Formula	Symmetry	Case	observed	Functional	Remark	Result
InGaCrAlO₆	No. 146	spin spiral, turn angle 120°	-	r2SCAN	-	net spin moment 0.00 μ_B/atom
Ge3Si	P21/m	+1% biaxial strain in the (001) plane	-	Tersoff (force field)	-	E(ε) − E(0) 2.368 meV per atom; mean in-plane stress (negative in compression) 1.726 GPa
NiAuIn4	P4/mmm	-	-	HSE06	doubtful: it includes the strain energy of another functional's geometry	formation energy -0.24 eV atom⁻¹
vanadium digermanide (VGe₂)	No. 139	-	-	PBEsol	-	density of states N(E) averaged over approximately E_F ± 0.2 eV 0.428 states/eV per atom; mean Fermi velocity ⟨v_F⟩ 4.827 10⁵ m/s
Ni2Cu	P-3m1	-	-	LDA	-	density of states N(E) averaged over approximately E_F ± 0.2 eV 1.331 states/eV per atom; mean Fermi velocity ⟨v_F⟩ 2.494 10⁵ m/s; DOS spin polarization near E_F -64.01 %; maximum spin magnetic moment on a single atom 0.437 Bohr magnetons; MCA energy (positive for easy-axis anisotropy) -0.066 meV per atom; MAE per unit volume (positive for easy-axis anisotropy) -1.030 MJ/m³
silicon telluride (Si₂Te₃)	No. 1	-	Si2Te3 (P-31c): formation enthalpy -18.3 kcal/mol (mass spectrometry of vapour)	r2SCAN	-	formation energy 0.21 eV atom⁻¹
LaIn₂BiSe₄	No. 10	biaxially strained by +1.2% in the (010) plane	-	PBEsol	-	E(ε) − E(0) 1.791 meV per atom; mean in-plane stress (negative in compression) 0.853 GPa
TaW₂Ti₄V₂	No. 12	-	-	MACE-MPA-0 (machine-learned potential)	without LO-TO splitting	highest phonon wavenumber at q = 0 (without LO–TO splitting) 241 1/cm
Rb2Ga2As2O	C2/m	on the lattice of Rb2In2As2O	-	HSE06	-	mean NN distance 2.464 Å; average Ga-site bond length (first coordination sphere) 1.952 Å
LiCaLuF₆	No. 143	-	-	r2SCAN	-	formation energy -4.08 eV atom⁻¹
Ni₂Au₃CuSn₆	No. 163	-	-	PBEsol	-	density of states N(E) averaged over approximately E_F ± 0.4 eV 0.398 states/eV per atom; total energy minus that of the P3̄1m configuration in which 67% of pairs are unlike 0.721 meV per atom
Cu₂InGaSe₄	No. 82	-	-	PBEsol	-	K_0 25 GPa
Pd₆In₂SnSb	No. 187	at the lattice parameters of Ni₆In₂SnSb	-	PBEsol	-	density of states N(E) averaged over approximately E_F ± 0.2 eV 0.350 states/eV per atom
Hf₂Sn₃S₄Se₆	No. 156	+1.5% equibiaxial strain in (0001), other strain components zero	-	TASK	-	CBM effective mass 0.60 mₑ
C₁₄H₁₄Cl₂N₂OZn	No. 2	under 3 GPa pressure	-	r2SCANh	-	computed lowest direct band-gap energy E_dir 2.434 eV
MgSe2	Pa-3	on the lattice of MgTe2	-	LDA	-	CBM effective mass 0.60 mₑ
Co₃BSn	No. 221	under +1.5% shear between [001] and [110]	-	LDA	-	density of states N(E) averaged over approximately E_F ± 0.2 eV 0.636 states/eV per atom; E(ε) − E(0) 0.560 meV per atom; shear stress 1.086 GPa
Nb3Si2	P4/mbm	-	-	PET-OMat-S (machine-learned potential)	-	formation energy -0.65 eV atom⁻¹
CaLaY₂Te₄	No. 10	-	-	r2SCAN	-	atomic volume 31.2 Å³/atom
MoPt	Pmma	+1% uniaxial strain along [100], other dimensions held	-	HSE06	-	density of states N(E) averaged over approximately E_F ± 0.2 eV 0.410 states/eV per atom; mean Fermi velocity ⟨v_F⟩ 5.695 10⁵ m/s; E(ε) − E(0) 2.949 meV per atom; uniaxial tensile stress (negative in compression) 6.110 GPa
PbGeS₂	No. 123	-	-	r2SCAN	-	formation energy -0.32 eV atom⁻¹
Ta₂Mn₃Al	No. 123	-	-	PBEsol+DMFT	-	largest lasting magnetic moment of any d shell in the paramagnetic regime 1.487 Bohr magnetons; highest instantaneous on-site magnetic moment of the d electrons 2.426 Bohr magnetons; mass enhancement factor 2.554
Sn₂In₂Te₅	No. 164	0% unlike-species pairs, P3̄m1 ordering	-	HSE06	-	computed E_gap 0.00 eV
Zr₄NiPdP₂	No. 6	-	-	SCAN	-	density of states N(E) averaged over approximately E_F ± 0.2 eV 0.599 states/eV per atom